Within r2SCAN, VNiB₃ (Cmcm) is found to have a formation energy from the elements of -0.6 eV per atom.
Within r²SCAN+D3, N₂S₅O₄I₄ (C2) is found to have a volume of 28 Å³ per atom.